Calculations on a Ga atom (bonded to 5 O; to 4 O without the defect; 3.60 Å from the defect) at interstitial H (charge -1; as a hydroxyl; nearest metals Zn at 2.4 Å, Zn at 2.5 Å, In at 2.6 Å, Zn at 3.0 Å and Ga at 3.4 Å) in amorphous InGaZnO4 with r2SCAN meta-GGA (remark: such values missed their lab check; a learned potential made the glass; metals trap two of the electrons, and in HSE06 such forms are almost never as stable as charge +1; the sign means little, as η is near 1) yield a C_Q (e²qQ/h) of ⁷¹Ga of -11.3 MHz and a η_Q of 1.